Computed values

rock salt SrO (space group Fm-3m), Er incorporated on the Sr sublattice (Er_{Sr}), dopant: Er, 25% / r²SCAN (remark: doubtful) / total magnetic moment per cell: 2.78 Bohr magnetons / highest spin magnetic moment among all atomic sites: 2.586 Bohr magnetons
Ti2CrN3 (space group C2/m), Bi incorporated on the Ti sublattice (Bi_{Ti}) (site 2 of 3), dopant: Bi, 25% / HSE06 / total magnetic moment per cell: 5.349 Bohr magnetons / highest spin magnetic moment among all atomic sites: 2.600 Bohr magnetons
ZrSn2S3Se3 (space group P3m1), Cl substituting for S (site 3 of 3), 1 in 12 / SevenNet-0+D3(BJ) (machine-learned potential) / ΔE_sub: -0.62 eV
Ba4O3 (space group P-43m) / AM05 / formation energy: -2.20 eV per atom
Hf2Zr2TiS10 (space group Cm), neutral Hf-on-Zr antisite defect (Hf_{Zr}) (site 2 of 2), 30-site supercell / HSE06+D3(BJ) / calculated widest band gap in the vicinity of the Fermi level: 1.404 eV / calculated energy of the lowest unoccupied state relative to the highest occupied state: 1.404 eV
(100) LaCu2GaGe surface (space group P4/nmm), 6.3-Å-thick slab / LDA / E_vac − E_F: 3.87 eV
Ni7Au2 (space group P-31m), neutral Ni-on-Au antisite defect (Ni_{Au}), supercell size: 27 atoms, chemical potential limit: Au-rich / GGA-PBEsol / ΔE_f: -0.62 eV
Ga6PAs3Sb2 (space group C222), neutral Sb vacancy (V_{Sb}), 24-site supercell / LDA (remark: doubtful) / total magnetic moment per cell: 0.000 Bohr magnetons / highest spin magnetic moment among all atomic sites: 0.000 Bohr magnetons